| formula | symmetry | case | method | remark | result |
|---|---|---|---|---|---|
| SiN2 | Pa-3 | Au substituting for Si, 1 in 8 | vdW-DF2 | - | computed widest gap near the Fermi level 2.106 eV; computed gap between filled and empty levels 0.000 eV |
| SnGeSe4 | C2/c | - | DFT-r2SCAN | doubtful | mean electron mass 0.35 electron masses |
| Sn3Pb5SSe7 | Pm, No. 6 | neutral Pb on the Se site (site 1 of 7), 32-atom cell, chemical potentials of the pure elements | DFT-PBEsol | - | defect formation energy 2.49 eV |
| Cs2ThH2S4 | P-1 | (110) surface, 6.5 Å film | r2SCAN+SOC | - | electron affinity 1.84 eV |
| Mg2Cd2HgS5 | P1 | Al substituting for Mg (site 2 of 2), 1 in 6 | DFT-r2SCAN | - | lattice constant a 4.106 Å; lattice constant b 5.807 Å; lattice constant c 10.84 Å; mean distance from the doped site to its 4 nearest neighbours 2.286 Å; change in volume per atom 0.286 % |
| HfLi2Cs2Se4 | C222, No. 21 | neutral O at an interstitial site, 36 atoms per supercell | DFT-HSE06 | - | largest shift of a host atom 1.127 Å |
| Ti2GaC | R-3m | (11-20) surface, 7.6 Å film | DFT-HSE06 | - | computed band gap 0.00 eV |
| Pt4MoNb5W6 | I-42m, No. 121 | - | DFT-PBEsol | - | volume 15.9 Å³ per atom |
| ZnAu3Y3Mg2 | Amm2, No. 38 | (010) surface plane, t_film = 13.0 Å | optB88-vdW | - | work function 2.91 eV |
| UNa4O5 | I4/m, No. 87 | (001) surface plane, t_film = 4.6 Å | DFT-HSE06 | - | ionization potential 5.20 eV |
| VBaAsO6 | P312, No. 149 | (11-20) surface plane, t_film = 10.0 Å | DFT-HSE06 | - | computed smallest direct gap 3.913 eV |
| Zn3Sr2Ba2F14 | P3, No. 143 | - | DFT-r2SCAN | - | mean electron mass 0.58 electron masses |
| Mo2SSeTe2 | Cm, No. 8 | two-dimensional crystal, 2-layer stack | SCAN+rVV10 | - | computed smallest direct gap 1.236 eV |
| Co2IrW | Cmcm, No. 63 | (010) surface plane, t_film = 8.9 Å | PBEsol+DMFT | - | largest lasting moment of a d shell in the paramagnet 0.370 μB; largest instantaneous moment of a d shell 1.514 μB; mass enhancement of the quasiparticles 1.389 |
| VW2Ta2C5 | I4/mmm, No. 139 | (110) surface plane, t_film = 4.4 Å | HISS | - | work function 3.58 eV |
| CaY5Ru4 | P4/mmm | - | MACE-MPA-0 (machine-learned potential) | without LO-TO splitting | top optical phonon 180 cm⁻¹ |
| Ni5Fe4Mn | P4/m, No. 83 | (110) surface plane, t_film = 3.9 Å | PBEsol+SOC | - | net moment 1.83 μB per atom |
| Ru5CrSi4 | P4/mmm, No. 123 | neutral vacancy on the Cr sublattice, 40-atom cell, chemical potentials of the pure elements | DFT-PBEsol | not the ground state | defect formation energy 1.07 eV |
| cubic NbBaO3 | - | Cd incorporated on the Nb sublattice, site fraction 1/8 | rMS-RPBEl | - | density of states within about 0.4 eV of the Fermi level 0.250 states/eV per atom |
| Mg4PdAg2 | R-3m | Pt substituting for Ag, 1 in 8 | DFT-PBEsol | - | substitution energy -1.34 eV |
| lithium niobate-type magnesium titanate | - | Cd incorporated on the Ti sublattice, site fraction 1/8 | LDA+U | - | net spin moment of the cell 2 μB; largest spin moment on one atom 0.280 μB |
| InZr3Hf3 | P63/m, No. 176 | - | DFT-r2SCAN | - | density of states within about 0.4 eV of the Fermi level 0.933 states/eV per atom |
| InCuPdRh | F-43m, No. 216 | - | WC | - | density of states within about 0.4 eV of the Fermi level 0.352 states/eV per atom |
| SnRu6Hf5 | Immm, No. 71 | (001) surface plane, t_film = 20.4 Å | optB88-vdW | doubtful: it includes the strain energy of another functional's geometry | surface energy 2.72 J/m² |
| W3NbSe5Te3 | P1, No. 1 | - | r2SCAN+rVV10 | - | density of states within about 0.4 eV of the Fermi level 0.403 states/eV per atom |
| PtAu3 | Pmmm | (110) surface, 11.6 Å film | WC | - | computed band gap 0.00 eV |
| TaBaO3 | Pm-3m, No. 221 | - | MACE-MPA-0 (machine-learned potential) | - | shear modulus (Hill average) 72.08 GPa; Young's modulus (Hill average) 188.4 GPa; elastic constant C11 297.0 GPa; elastic constant C12 95.17 GPa; elastic constant C44 57.40 GPa; Poisson's ratio (Hill average) 0.307 |
| Bi2MgSrCs2 | P-4m2, No. 115 | - | DFT-r2SCAN | - | lattice constant a 5.402 Å; lattice constant c 9.142 Å |
| Mo3V2 | R-3m, No. 166 | - | DFT-PBEsol | - | density of states within about 0.2 eV of the Fermi level 0.613 states/eV per atom |
| ordered BaS0.8Te0.2 | I4/m, No. 87 | - | DFT-r2SCAN | - | volume 35.3 Å³ per atom |
| Pd3MnCa2As4 | P-4m2, No. 115 | neutral Mn on the Pd site (4-fold site), 30-atom cell, chemical potentials of the pure elements | r2SCAN+rVV10 | doubtful: it includes the strain energy of another functional's geometry | defect formation energy 0.32 eV |
| CaAuInGa | Cmc21 | (110) surface, 8.3 Å film | MS1 | - | work function 2.97 eV |